DFT results

With HSE06 hybrid DFT, we obtain for thorium oxydifluoride (C2/m) a calculated min. direct gap of 6.96 eV.
Calculations on Co2CrMoB6 (Amm2) (non-spin-polarized) with DFT (PBE) yield a ΔH_f of -0.37 eV per atom.
Calculations on Ni6Co9Fe2Th2 (R-3m) with r2SCAN meta-GGA yield a ΔH_f of -0.17 eV per atom.
Calculations on VBeCaN3 (P21) with r2SCAN meta-GGA yield a volume of 11.3 Å3/atom.